PBE0-D3(BJ)//ωB97X-D3(BJ) predicts that the reactant-side complex (Al(CH3)3 + SiH3OH → Al(OSiH3)(CH3)2 + CH4, gas phase) (singlet; second reactant: a molecular model of a lone silanol, in its smallest model; surface modeled: silica) (remark: not checked against measurements) has an enthalpy change from the free reactants at 298 K of -64.8 kJ mol⁻¹.